{"compound": "zinc-blende BeS", "space_group": "F-43m", "method": "HSE06", "formation energy [eV per atom]": -1.20, "experimental value": "formation enthalpy -56 kcal/mol (zincblende, 298.15 K, solution calorimetry)"}
{"compound": "GePb3S4", "space_group": "P2_13, #198", "method": "r2SCAN+rVV10", "formation energy [eV per atom]": -0.57}
{"compound": "lithium zirconium silicide Li2ZrSi2", "space_group": "I4/mmm, #139", "method": "PBE", "formation energy [eV per atom]": -0.41}
{"compound": "titanium tin carbide Ti2SnC", "space_group": "R3m, #160", "method": "PBEsol", "formation energy [eV per atom]": -0.78}
{"compound": "AsBCa3O3", "space_group": "R-3c, #167", "method": "r2SCAN", "formation energy [eV per atom]": -2.53}
{"compound": "Cl6OSW", "space_group": "C2, #5", "method": "r2SCAN", "formation energy [eV per atom]": -0.98}
{"compound": "Rb-Bi compound Rb5Bi4", "space_group": "C2/m, #12", "method": "r2SCAN+rVV10", "formation energy [eV per atom]": -0.48}
{"compound": "Y-Nb-Ru compound Y2NbRu3", "space_group": "P4/mmm, #123", "method": "r2SCAN", "formation energy [eV per atom]": -0.36}